Simulation summary

r²SCAN run on As6Hf4O24Sr [#148] finished: single-crystal elastic constant C11 = 84.3 GPa, single-crystal elastic constant C12 = 9.6 GPa, single-crystal elastic constant C13 = 44.4 GPa, single-crystal elastic constant C33 = 127 GPa, single-crystal elastic constant C44 = 53.5 GPa, single-crystal elastic constant C14 = -10.5 GPa